NaMnHfS4 in Cm; r²SCAN; occupation n_3d per Mn atom: 5.2; Mn 3d-band center vs. EF (occupied states): -3.58 eV; occupation n_5d per Hf atom: 2.6; occupation n_3p per S atom: 4.8; S 3p-band center vs. EF (occupied states): -3.25 eV
Tl₄Bi₃SbSe₈ in R3̄m, no. 166; r2SCAN+rVV10; occupation n_6s per Tl atom: 1.9; VBM-referenced center of mass of the occupied Tl 6s partial DOS: -5.10 eV; occupation n_6p per Tl atom: 1.0; occupation n_6s per Bi atom: 2.0; VBM-referenced center of mass of the occupied Bi 6s partial DOS: -10.76 eV; occupation n_6p per Bi atom: 2.3
Ba₂MgSn₃ in Cm, no. 8; r²SCAN; occupation n_5p per Ba atom: 6.0; Ba 5p-band center vs. EF (occupied states): -14.21 eV; occupation n_5s per Sn atom: 1.6; Sn 5s-band center vs. EF (occupied states): -7.41 eV; occupation n_5p per Sn atom: 3.5; Sn 5p-band center vs. EF (occupied states): -2.11 eV
Rb₂HfI₂Cl₄ in I4/mmm, no. 139; r2SCAN+rVV10; occupation n_4p per Rb atom: 6.0; VBM-referenced center of mass of the occupied Rb 4p partial DOS: -9.61 eV; occupation n_5d per Hf atom: 2.5; occupation n_5p per I atom: 5.4; VBM-referenced center of mass of the occupied I 5p partial DOS: -0.89 eV; occupation n_3p per Cl atom: 5.5
PbSe3 in P21/m; r2SCAN+rVV10; occupation n_6s per Pb atom: 1.9; VBM-referenced center of mass of the occupied Pb 6s partial DOS: -7.30 eV; occupation n_6p per Pb atom: 1.7; occupation n_4p per Se atom: 4.2; VBM-referenced center of mass of the occupied Se 4p partial DOS: -3.05 eV
Tl3Bi3US8 in R-3m; r2SCAN+rVV10; occupation n_6s per Tl atom: 1.9; VBM-referenced center of mass of the occupied Tl 6s partial DOS: -4.80 eV; occupation n_6p per Tl atom: 0.9; occupation n_6s per Bi atom: 2.0; VBM-referenced center of mass of the occupied Bi 6s partial DOS: -10.51 eV; occupation n_6p per Bi atom: 2.1
SrRh₂SnBi in P4/nmm, no. 129; r²SCAN; occupation n_4d per Rh atom: 8.6; Rh 4d-band center vs. EF (occupied states): -2.33 eV; occupation n_5s per Sn atom: 1.4; Sn 5s-band center vs. EF (occupied states): -7.74 eV; occupation n_5p per Sn atom: 2.8; Sn 5p-band center vs. EF (occupied states): -3.05 eV
Sn4Bi2P in R-3m; r2SCAN+rVV10; occupation n_5s per Sn atom: 1.6; Sn 5s-band center vs. EF (occupied states): -6.63 eV; occupation n_5p per Sn atom: 2.2; Sn 5p-band center vs. EF (occupied states): -3.36 eV; occupation n_6s per Bi atom: 1.7; Bi 6s-band center vs. EF (occupied states): -10.83 eV
Sc₅TiNi₆ in Immm, no. 71; r²SCAN; occupation n_3d per Sc atom: 2.0; Sc 3d-band center vs. EF (occupied states): -2.24 eV; occupation n_3d per Ti atom: 2.9; Ti 3d-band center vs. EF (occupied states): -2.30 eV; occupation n_3d per Ni atom: 8.9; Ni 3d-band center vs. EF (occupied states): -2.19 eV
K₂MoCl₂F₄ in C2/m, no. 12; r2SCAN+U; occupation n_3p per K atom: 6.0; VBM-referenced center of mass of the occupied K 3p partial DOS: -11.85 eV; occupation n_4d per Mo atom: 3.6; VBM-referenced center of mass of the occupied Mo 4d partial DOS: -3.63 eV; occupation n_3p per Cl atom: 5.6; VBM-referenced center of mass of the occupied Cl 3p partial DOS: -1.85 eV
Zr₄Os₂N in Fd3̄m, no. 227; r²SCAN; occupation n_4d per Zr atom: 2.9; Zr 4d-band center vs. EF (occupied states): -2.62 eV; occupation n_5d per Os atom: 7.0; Os 5d-band center vs. EF (occupied states): -2.57 eV; occupation n_2p per N atom: 4.1; N 2p-band center vs. EF (occupied states): -4.59 eV
LaPtAg₂ in Cmcm, no. 63; r²SCAN; occupation n_5d per La atom: 2.2; La 5d-band center vs. EF (occupied states): -2.71 eV; occupation n_4f per La atom: 0.2; La 4f-band center vs. EF (occupied states): -2.48 eV; occupation n_5d per Pt atom: 9.1; Pt 5d-band center vs. EF (occupied states): -2.92 eV
Ti₅Pd₆Cu in Immm, no. 71; r²SCAN; occupation n_3d per Ti atom: 2.8; Ti 3d-band center vs. EF (occupied states): -1.98 eV; occupation n_4d per Pd atom: 9.2; Pd 4d-band center vs. EF (occupied states): -3.87 eV; occupation n_3d per Cu atom: 9.7; Cu 3d-band center vs. EF (occupied states): -2.86 eV
Hf2Ni2Sb in P4/mbm; r²SCAN; occupation n_5p per Sb atom: 3.7; Sb 5p-band center vs. EF (occupied states): -4.32 eV
Sr₃Pd₂Zn₃ in Cmcm, no. 63; r²SCAN; occupation n_4d per Pd atom: 9.7; Pd 4d-band center vs. EF (occupied states): -3.03 eV; occupation n_3d per Zn atom: 10; Zn 3d-band center vs. EF (occupied states): -7.35 eV
LaRu₂Sn₂B in P4/mmm, no. 123; r²SCAN; occupation n_5d per La atom: 2.3; La 5d-band center vs. EF (occupied states): -2.71 eV; occupation n_4f per La atom: 0.2; La 4f-band center vs. EF (occupied states): -1.96 eV; occupation n_4d per Ru atom: 7.4; Ru 4d-band center vs. EF (occupied states): -2.95 eV
Ag₃Ga₂Al₂ in C2/m, no. 12; r²SCAN; occupation n_3p per Al atom: 2.2; Al 3p-band center vs. EF (occupied states): -3.74 eV
BaIrZn₃ in Imma, no. 74; r²SCAN; occupation n_5p per Ba atom: 6.0; Ba 5p-band center vs. EF (occupied states): -14.09 eV; occupation n_5d per Ir atom: 8.7; Ir 5d-band center vs. EF (occupied states): -2.48 eV; occupation n_3d per Zn atom: 10; Zn 3d-band center vs. EF (occupied states): -7.10 eV
La₂Ag₂Al in C2/m, no. 12; r²SCAN; occupation n_3p per Al atom: 2.4; Al 3p-band center vs. EF (occupied states): -1.90 eV
La₈RhIr₃Au₃ in R3̄m, no. 166; r²SCAN; occupation n_5d per Ir atom: 8.0; Ir 5d-band center vs. EF (occupied states): -2.60 eV; occupation n_5d per Au atom: 9.6; Au 5d-band center vs. EF (occupied states): -5.03 eV
SrY₂Mg₃ in P4/mmm, no. 123; r²SCAN; occupation n_4d per Y atom: 2.5; Y 4d-band center vs. EF (occupied states): -1.03 eV
BaBeTh₂N₄ in Cmcm, no. 63; r²SCAN; occupation n_2p per N atom: 4.1; VBM-referenced center of mass of the occupied N 2p partial DOS: -1.64 eV
Sc₂Cu₂Ga₃ in Cmcm, no. 63; r²SCAN; occupation n_3d per Sc atom: 1.8; Sc 3d-band center vs. EF (occupied states): -1.67 eV; occupation n_3d per Cu atom: 9.7; Cu 3d-band center vs. EF (occupied states): -3.37 eV; occupation n_4s per Ga atom: 1.2; Ga 4s-band center vs. EF (occupied states): -6.75 eV
K₂La(NO₃)₅·2H₂O in Fdd2, no. 43; r²SCAN; occupation n_2p per N atom: 1.8; VBM-referenced center of mass of the occupied N 2p partial DOS: -7.49 eV; occupation n_1s per H atom: 0.4; VBM-referenced center of mass of the occupied H 1s partial DOS: -6.43 eV; occupation n_2p per O atom: 4.5; VBM-referenced center of mass of the occupied O 2p partial DOS: -2.94 eV